orthorhombic GaSc2Zr4Te2 [Amm2] | PET-OMat-S (machine-learned potential) | Voigt–Reuss–Hill shear modulus: 48.98 GPa | aggregate Young's modulus Y (VRH): 125.5 GPa | ω_max(Γ) of the simulation cell: 268.6 cm⁻¹ | ΔH_mix relative to Sc6GaTe2 (P-62m) and Zr6GaTe2 (P-62m): 10.93 meV/atom | Poisson's ratio (Voigt–Reuss–Hill average): 0.282 | polycrystalline longitudinal elastic wave velocity vl: 4.953 km s⁻¹
MoW2Sn6 [C222] | PET-OMAD-S (machine-learned potential) | Voigt–Reuss–Hill shear modulus: 68.66 GPa | aggregate Young's modulus Y (VRH): 177.3 GPa | ω_max(Γ) of the simulation cell: 211.2 cm⁻¹ | ΔH_mix relative to MoSn2 (P6222) and WSn2 (P6222): -0.756 meV/atom | Poisson's ratio (Voigt–Reuss–Hill average): 0.291 | polycrystalline longitudinal elastic wave velocity vl: 4.532 km s⁻¹
tetragonal ordered Zn0.5Cd0.5O [P-4m2] | PBEsol (remark: doubtful) | Voigt–Reuss–Hill shear modulus: 24.13 GPa | aggregate Young's modulus Y (VRH): 67.96 GPa | Poisson's ratio (Voigt–Reuss–Hill average): 0.408 | polycrystalline longitudinal elastic wave velocity vl: 4.979 km s⁻¹ | S-wave velocity of the polycrystalline material: 1.962 km s⁻¹ | θD from elastic constants: 275.4 K
cubic MnHgO3 [Pm-3m] | PBE | Voigt–Reuss–Hill shear modulus: 57.15 GPa | aggregate Young's modulus Y (VRH): 154.8 GPa | elastic constant C11: 230.8 GPa | elastic constant C12: 149.6 GPa | elastic constant C44: 71.87 GPa | largest single-site spin moment (m_max): 2.322 Bohr magnetons
trigonal VSc2N3 [P-3m1] | PET-OMat-S (machine-learned potential) | Voigt–Reuss–Hill shear modulus: 166.1 GPa | aggregate Young's modulus Y (VRH): 396.7 GPa | elastic constant C11: 426.9 GPa | elastic constant C12: 109.6 GPa | elastic constant C13: 103.9 GPa | elastic constant C33: 456.2 GPa
monoclinic ordered Ta0.5Nb0.5P2 [Cm] | PBEsol (remark: doubtful) | Voigt–Reuss–Hill shear modulus: 117.8 GPa | aggregate Young's modulus Y (VRH): 287.6 GPa | Poisson's ratio (Voigt–Reuss–Hill average): 0.221 | polycrystalline longitudinal elastic wave velocity vl: 6.825 km s⁻¹ | S-wave velocity of the polycrystalline material: 4.084 km s⁻¹ | θD from elastic constants: 538.6 K
monoclinic SnSi5C6 [Cm] | MACE-MPA-0 (machine-learned potential) | Voigt–Reuss–Hill shear modulus: 130.5 GPa | aggregate Young's modulus Y (VRH): 318.6 GPa | Poisson's ratio (Voigt–Reuss–Hill average): 0.220 | empirical Vickers hardness estimate: 19.71 GPa
monoclinic Al3In3As5Sb [Cm] | PET-MAD-S 1.6 (machine-learned potential) | Voigt–Reuss–Hill shear modulus: 30.10 GPa | aggregate Young's modulus Y (VRH): 77.13 GPa | Poisson's ratio (Voigt–Reuss–Hill average): 0.281 | empirical Vickers hardness estimate: 4.545 GPa